Calculated properties

With optB88-vdW//rev-vdW-DF2, we obtain for the reaction Si3H8* → SiH3SiH2SiH2* + H* on Si-terminated Mo3Si(110) precovered with 8.9 Si per nm² (1.35 nm² cell) (remark: the same calculation in rev-vdW-DF2 missed its lab check on clean surfaces' barriers) a forward activation barrier from the adsorbed reactant of 0.53 eV, a reverse barrier height, E$_b$,rev, from products at infinite separation on the surface of 1.22 eV and a transition-state energy relative to the gas-phase reactant of -0.18 eV.
Calculations on the elementary step CH$_4$* → CH$_3$* + H* on the CH$_3$-precovered (8.6 per nm²) Al-terminated Al$_3$Ti(110) surface (slab area 1.4 × 10⁻¹⁴ cm² per cell) with rev-vdW-DF2 (remark: this method missed its lab check on clean surfaces' barriers; the surface itself rearranges; the layer rearranges into a lower form than its reference; an adsorbed state may be short-lived; the layer has a lower arrangement that the search missed; counts from the reactant's rearranged layer; the top may be too high, as its layer is in a higher form than the reactant's; the layer is metastable) yield a forward activation barrier from the adsorbed reactant of 2.74 eV.
With r²SCAN+rVV10//rev-vdW-DF2, we obtain for CH$_3$OH* → CH$_2$OH* + H* on Rh(111) precovered with 11.9 O/nm² (slab area 1.01 × 10⁻¹⁴ cm² per cell) (remark: the same calculation in rev-vdW-DF2 missed its lab check on clean surfaces' barriers; the barrier may be too high, as the path starts above the reactants' lowest state; the slab's lower magnetic state isn't used) a forward activation barrier from the adsorbed reactant of 1.09 eV and a change in transition-state energy from the clean surface, with both energies relative to the gas of 0.24 eV.
Calculations on the reaction chd* → cyclo[CH2CHCHCHCHCH]* + H* on Ru(0001) precovered with 11.8 H per nm² (1.02 nm² cell, chd: 1,3-cyclohexadiene) with r²SCAN+rVV10//rev-vdW-DF2 (remark: the same calculation in rev-vdW-DF2 missed its lab check on clean surfaces' barriers) yield a forward activation barrier from the adsorbed reactant of 0.23 eV and a change in transition-state energy from the clean surface, with both energies relative to the gas of 1.06 eV.
With RPBE//rev-vdW-DF2, we obtain for dissociation of adsorbed CH$_2$ into CH* and H* on Al-terminated NiAl(100) a forward activation barrier from the adsorbed reactant of 1.71 eV.
With RPBE//rev-vdW-DF2, we obtain for the reaction Al(CH3CH(CH2)CH3)3Cl* → Al(CH3CH(CH2)CH3)2Cl* + CH3CH(CH2)CH3* on Al/Cu-terminated η2-CuAl(001) (axes b < c < a) a forward activation barrier from the adsorbed reactant of 0.77 eV.
With optB88-vdW//rev-vdW-DF2, we obtain for Cl loss from SiHCl$_3$* to give SiHCl$_2$* and Cl* on the Si-terminated (112) facet of tetragonal-phase WSi$_2$ already carrying 14.5 F adatoms per nm² (slab area 1.24 × 10⁻¹⁴ cm² per cell) (remark: the same calculation in rev-vdW-DF2 missed its lab check on clean surfaces' barriers; the surface itself rearranges; the layer rearranges into a lower form than its reference; the layer has a lower arrangement that the search missed; counts from the reactant's rearranged layer; the top may be too high, as its layer is in a higher form than the reactant's; may include a further rebuilding of the surface; only an estimate, as no saddle converged) a forward activation barrier from the adsorbed reactant of 2.16 eV.
Calculations on C$_2$H$_5$* → C$_2$H$_4$* + H* on Al/Cu-terminated θ-CuAl$_2$(101) with optB88-vdW//rev-vdW-DF2 (remark: the same calculation in rev-vdW-DF2 missed its lab check) yield a forward activation barrier from the adsorbed reactant of 1.39 eV.
With r²SCAN+rVV10//rev-vdW-DF2, we obtain for the elementary step SiHCl$_3$* → SiCl$_3$* + H* on CoSi$_2$(111) (Si termination) with PF$_3$ pre-adsorbed at 1.8 per nm² (slab area 1.12 × 10⁻¹⁴ cm² per cell) (remark: the same calculation in rev-vdW-DF2 missed its lab check on clean surfaces' barriers; DFT didn't follow the whole path) a forward activation barrier from the adsorbed reactant of 0.49 eV, a transition-state energy relative to the gas-phase reactant of 0.00 eV and a change in transition-state energy from the clean surface, with both energies relative to the gas of -0.14 eV.
Calculations on Ta(CH$_3$O)(NH$_2$)* isomerization to Ta(CH$_3$OH)(NH)* on ε-TaN(10$\bar{1}$1) (N termination) with r²SCAN+rVV10//rev-vdW-DF2 (remark: the same calculation in rev-vdW-DF2 missed its lab check) yield a forward activation barrier from the adsorbed reactant of 1.76 eV.
With optB88-vdW//rev-vdW-DF2, we obtain for the surface reaction SiH$_3$N(CH$_3$)$_2$* → SiH$_2$N(CH$_3$)$_2$* + H* over IrSi(011), Si-terminated, axes b < a < c, with a preadsorbed F density of 5.1 per nm² (slab area 1.57 × 10⁻¹⁴ cm² per cell) (remark: the same calculation in rev-vdW-DF2 missed its lab check on clean surfaces' barriers; it may split as it lands; only an estimate, as no saddle converged) a forward activation barrier from the adsorbed reactant of 0.23 eV.
With rev-vdW-DF2, we obtain for the decomposition of surface-bound CH$_3$CHCH$_2$ to surface-bound CH$_2$CHCH$_2$ and H on Ir(211) with 7.3 coadsorbed CO per nm² (slab area 1.09 × 10⁻¹⁴ cm² per cell) (remark: this method missed its lab check on clean surfaces' barriers; the layer rearranges into a higher form than its reference, and a lower one may exist; the layer has a lower arrangement that the search missed; the barrier may be too high, as the path starts above the reactants' lowest state) a forward activation barrier from the adsorbed reactant of 0.42 eV.
Calculations on AlCl2I* → AlCl2* + I* on the Al-terminated Ni2Al3(10-11) surface with optB88-vdW//rev-vdW-DF2 (remark: the same calculation in rev-vdW-DF2 missed its lab check) yield a forward activation barrier from the adsorbed reactant of 0.28 eV and a transition-state energy relative to the gas-phase reactant of -2.51 eV.
Calculations on the reaction Al(C2H5)2(EtCp)* → Al(C2H5)2* + (EtCp)* on Al/Ru-terminated RuAl(110) with r²SCAN+rVV10//rev-vdW-DF2 (remark: the same calculation in rev-vdW-DF2 missed its lab check; an adsorbate's ring lies on the surface, and has nearly left its metal; the slab's lower magnetic state isn't used) yield a forward activation barrier from the adsorbed reactant of 0.24 eV.
With RPBE//rev-vdW-DF2, we obtain for the reaction SiHCl$_3$* → SiHCl$_2$* + Cl* on Si-terminated PtSi(011) (axes b < a < c) precovered with 15.8 Si per nm² (slab area 1.58 × 10⁻¹⁴ cm² per cell) (remark: the search may have missed a lower arrangement of the layer; the saddle is mainly another motion than the bond's breaking; the reactant is unbound in this method, so this means little) a forward activation barrier from the adsorbed reactant of 0.78 eV.
With r²SCAN+rVV10//rev-vdW-DF2, we obtain for Hf(NH$_3$)I$_4$* → Hf(NH$_3$)I$_3$* + I* on Hf/N-terminated HfN(100) (remark: the same calculation in rev-vdW-DF2 missed its lab check) a forward activation barrier from the adsorbed reactant of 0.47 eV.
With r²SCAN+rVV10//rev-vdW-DF2, we obtain for the reaction Ni(iPr-dad)2* → Ni(CH3CH(CH3)NCHCHNC(CH3)CH3)(iPr-dad)* + H* on Ni/Si-terminated NiSi(111) precovered with 0.6 iPr-dad per nm² (1.54 nm² cell, iPr-dad: 1,4-diisopropyl-1,4-diazabutadiene) (remark: the same calculation in rev-vdW-DF2 missed its lab check on clean surfaces' barriers; the layer rearranges into a higher form than its reference, and a lower one may exist) a forward activation barrier from the adsorbed reactant of 1.08 eV.
With RPBE//rev-vdW-DF2, we obtain for Mo((CH$_3$)$_3$CN)2(N(CH$_3$)$_2$)2* → Mo((CH$_3$)$_3$CN)2(CH$_3$NCH$_2$)(N(CH$_3$)$_2$)* + H* on Mo(110) with 5.7 CH$_3$/nm² preadsorbed (slab area 1.75 × 10⁻¹⁴ cm² per cell) (remark: getting through the layer probably has a higher barrier; the reactant is unbound in this method, so this means little) a forward activation barrier from the adsorbed reactant of 4.87 eV.
Calculations on I elimination from adsorbed cyclo[CH(SiI)CHCHCHCH] to cyclo[CH(Si)CHCHCHCH]* and I* on the C54-TiSi$_2$(131) surface terminated by both Si and Ti (axes a < b < c) with optB88-vdW//rev-vdW-DF2 (remark: the same calculation in rev-vdW-DF2 missed its lab check) yield a forward activation barrier from the adsorbed reactant of 0.31 eV.
With r²SCAN+rVV10//rev-vdW-DF2, we obtain for CH$_3$NH$_2$* → CH$_2$NH$_2$* + H* on Si/Ti-terminated Ti$_5$Si$_3$(0001) (remark: the same calculation in rev-vdW-DF2 missed its lab check; run without spin, with rev-vdW-DF2's change with spin added; the program warned about an electronic state) a forward activation barrier from the adsorbed reactant of 0.59 eV and a transition-state energy relative to the gas-phase reactant of -0.94 eV.
Calculations on the surface reaction Pt(CH$_2$CHCH$_2$)$_2$_ads → Pt(CH$_2$CHCH$_2$)(CH$_2$CHCH)_ads + H_ads on single-crystal Pt(111) with r²SCAN+rVV10//rev-vdW-DF2 (remark: the same calculation in rev-vdW-DF2 missed its lab check) yield a forward activation barrier from the adsorbed reactant of 0.79 eV and a transition-state energy relative to the gas-phase reactant of -3.05 eV.
Calculations on dissociation of adsorbed C$_2$H$_5$ into C$_2$H$_4$* and H* on Al-terminated ZrAl$_3$(110) (D0₂₃ structure) with optB88-vdW//rev-vdW-DF2 (remark: the same calculation in rev-vdW-DF2 missed its lab check) yield a forward activation barrier from the adsorbed reactant of 1.28 eV.
With RPBE//rev-vdW-DF2, we obtain for Si$_3$H$_8$* → SiH$_3$SiH$_2$SiH$_2$* + H* on tetragonal MoSi$_2$(112), Si-terminated, 4.0 N(CH$_3$)$_2$ nm⁻² precoverage (slab area 1.24 × 10⁻¹⁴ cm² per cell) (remark: the reactant is unbound in this method, so this means little) a forward activation barrier from the adsorbed reactant of 1.47 eV.
With RPBE//rev-vdW-DF2, we obtain for the reaction CoCp2* → Co(Cp)* + (Cp)* on Co/Si-terminated CoSi(100) (remark: the path may rise further; only an estimate, as no saddle converged) a forward activation barrier from the adsorbed reactant of 1.55 eV and a transition-state energy relative to the gas-phase reactant of 1.27 eV.